an adatom of Al on free-standing monolayer h-BN by r²SCAN+rVV10 (remark: such values missed their lab check) => (+/0) donor level above the valence band 1.93 eV, Fermi-level position of the +1/0 charge-state transition, with the vacuum level as zero -4.11 eV, (0/-) acceptor level above the valence band 4.78 eV, Fermi-level position of the 0/-1 charge-state transition, with the vacuum level as zero -1.26 eV
4H-SiC (space group P6₃mc), Sn_C, Wyckoff 2b site, 4-fold coordinated by Si, mean neighbour distance 1.88 Å by r²SCAN with HSE06 band edges (remark: the host's gap may be too narrow) => (2+/+) double donor level above the valence band 0.57 eV, (2+/+) double donor level below the conduction band 2.56 eV, (+/0) donor level above the valence band 1.10 eV, (+/0) donor level below the conduction band 2.03 eV
wurtzite AlN (space group P6₃mc), Bᵢ by r²SCAN with HSE06 band edges (remark: a lower state may be missing; the host's gap may be too narrow) => (2+/+) double donor level above the valence band 2.63 eV, (2+/+) double donor level below the conduction band 2.97 eV, (+/0) donor level above the valence band 4.01 eV, (+/0) donor level below the conduction band 1.59 eV, (0/-) acceptor level above the valence band 4.49 eV, (0/-) acceptor level below the conduction band 1.11 eV
ZB InAs, Sr_In by DD-RSH-CAM (remark: not converged with the cell's size; spin-orbit coupling matters here, and is left out; a charge may not be stable; this method missed its lab check) => (+/0) donor level above the valence band 0.05 eV, (+/0) donor level below the conduction band 0.49 eV
substitutional vanadium at the Mo site with an adjacent H adatom in free-standing monolayer 2H-MoSe₂ by rev-vdW-DF2 (remark: the same atoms are lower as another defect; such values missed their lab check) => (0/-) acceptor level above the valence band 1.75 eV, (0/-) acceptor level below the conduction band -0.26 eV, Fermi-level position of the 0/-1 charge-state transition, with the vacuum level as zero -3.78 eV
sinoite (Si₂ON₂), Asᵢ by DD-RSH-CAM (remark: a lower state may be missing; the host's gap may be too wide; this method missed its lab check) => (0/-) acceptor level above the valence band 5.11 eV, (0/-) acceptor level below the conduction band 2.99 eV, (-/3-) transition level above the valence band 5.82 eV, (-/3-) transition level below the conduction band 2.29 eV
Ge4Se3S (space group P-1), C on Se's site, an ordered alloy, on the 2i site with 3 Ge neighbours at a mean 2.57 Å by HSE06 (remark: may be too deep; a charge may not be stable; a less sure level) => (0/-) acceptor level above the valence band 0.23 eV, (0/-) acceptor level below the conduction band 1.24 eV
In atom adsorbed on the surface of a freestanding 1T-HfS₂ monolayer by r²SCAN+rVV10 with spin–orbit coupling (remark: such values missed their lab check) => (2+/+) double donor level above the valence band -0.77 eV, (2+/+) double donor level below the conduction band 2.33 eV, Fermi-level position of the +2/+1 charge-state transition, with the vacuum level as zero -7.41 eV
an adatom of Ti on free-standing monolayer 1T-ZrS2 by r²SCAN+rVV10 with spin–orbit coupling (remark: such values missed their lab check) => (2+/+) double donor level above the valence band 0.61 eV, (2+/+) double donor level below the conduction band 0.88 eV, Fermi-level position of the +2/+1 charge-state transition, with the vacuum level as zero -6.15 eV, (+/0) donor level above the valence band 1.19 eV, (+/0) donor level below the conduction band 0.30 eV, Fermi-level position of the +1/0 charge-state transition, with the vacuum level as zero -5.56 eV
HfO2 (space group Pca21), Ir on Hf's site by DD-RSH-CAM (remark: spin-orbit coupling matters here, and is left out; less sure for a partly filled d or f shell) => (-/3-) transition level above the valence band 4.86 eV, (-/3-) transition level below the conduction band 2.24 eV
α-quartz SiO2 (space group P3221), As on Si's site next to interstitial H, net spin 1 μB at charge -1 and 0 μB at charge -2, in a metastable form at charge -2 by DD-r²SCAN (remark: it has rearranged away from the named sites; one charge is never the lowest (negative U); the pair isn't bound at some charges) => (-/2-) double acceptor level above the valence band 9.48 eV, (-/2-) double acceptor level below the conduction band 1.10 eV
wurtzite CdS, Bᵢ by r²SCAN+rVV10 with HSE06 band edges (remark: a lower state may be missing; an unsure finite-size correction) => (3+/+) transition level above the valence band 1.28 eV, (3+/+) transition level below the conduction band 0.95 eV